| compound | symmetry | theory | result |
|---|---|---|---|
| ZnSiAsP | I212121 | the study of doping limits (r2SCAN, against HSE06's band edges) | depth of the n-type pinning level below the bottom of the conduction band 0.15 eV; E_pin(p-type) − E_VBM -0.20 eV |
| BST50 | I4mm | the study of doping limits (r2SCAN, against HSE06's band edges) | depth of the n-type pinning level below the bottom of the conduction band -1.10 eV; E_pin(p-type) − E_VBM 0.97 eV; lower of the n-type and p-type doping limits -1.10 eV |
| AgZnGaSe3 | Cm | the study of doping limits (r2SCAN+rVV10, against HSE06's band edges) | depth of the n-type pinning level below the bottom of the conduction band 0.356 eV; E_pin(p-type) − E_VBM -0.09 eV |
| MgIn2SnN4 | I-42m | the study of doping limits (r2SCAN, against HSE06's band edges) | depth of the n-type pinning level below the bottom of the conduction band -0.98 eV; E_pin(p-type) − E_VBM 1.37 eV; max(n-type doping limit below CBM, p-type doping limit above VBM) 1.37 eV |
| MgHg3S4 | P-43m | the study of doping limits (r2SCAN+rVV10, against HSE06's band edges) | depth of the n-type pinning level below the bottom of the conduction band -0.42 eV; E_pin(p-type) − E_VBM 0.36 eV |
| MgZn2Se3 | Cc | the study of doping limits (r2SCAN, against HSE06's band edges) | depth of the n-type pinning level below the bottom of the conduction band -0.11 eV; E_pin(p-type) − E_VBM -0.15 eV; max(n-type doping limit below CBM, p-type doping limit above VBM) -0.11 eV |
| Rb2GeSe3 | C2/m | the study of doping limits (r2SCAN+rVV10, against HSE06's band edges) | depth of the n-type pinning level below the bottom of the conduction band -0.01 eV |
| Ba2SeO5 | I4mm | the study of doping limits (r2SCAN, against HSE06's band edges) | depth of the n-type pinning level below the bottom of the conduction band 1.48 eV |
| HgCd4S5 | R3m | the study of doping limits (r2SCAN+rVV10, against HSE06's band edges) | depth of the n-type pinning level below the bottom of the conduction band -0.40 eV; E_pin(p-type) − E_VBM 0.14 eV; lower of the n-type and p-type doping limits -0.40 eV |
| K2BeSnTe4 | I-42m | the study of doping limits (r2SCAN+rVV10, against HSE06's band edges) | depth of the n-type pinning level below the bottom of the conduction band 0.10 eV |
| SmSb3Se6 | P21/m | the study of doping limits (r2SCAN+rVV10, against HSE06's band edges) | depth of the n-type pinning level below the bottom of the conduction band 0.24 eV; E_pin(p-type) − E_VBM 0.13 eV |
| Ge2BAs | I-42d | the study of doping limits (r2SCAN, against HSE06's band edges) | depth of the n-type pinning level below the bottom of the conduction band -0.12 eV; E_pin(p-type) − E_VBM 0.08 eV; max(n-type doping limit below CBM, p-type doping limit above VBM) 0.08 eV |
| Ta3NbV4O20 | Pm | the study of doping limits (r2SCAN, against HSE06's band edges) | depth of the n-type pinning level below the bottom of the conduction band -0.14 eV; E_pin(p-type) − E_VBM 1.65 eV |
| chalcopyrite cadmium silicon arsenide | - | the study of doping limits (r2SCAN, against HSE06's band edges) | depth of the n-type pinning level below the bottom of the conduction band 0.03 eV; E_pin(p-type) − E_VBM -0.34 eV; lower of the n-type and p-type doping limits -0.34 eV |
| anatase TiO2 | I41/amd | the study of doping limits (r2SCAN, against HSE06's band edges) | depth of the n-type pinning level below the bottom of the conduction band -0.94 eV; E_pin(p-type) − E_VBM 1.74 eV; lower of the n-type and p-type doping limits -0.94 eV |
| Cu4SiP8 | I41/a | the study of doping limits (r2SCAN+rVV10, against HSE06's band edges) | depth of the n-type pinning level below the bottom of the conduction band 0.45 eV; E_pin(p-type) − E_VBM 0.19 eV; lower of the n-type and p-type doping limits 0.19 eV |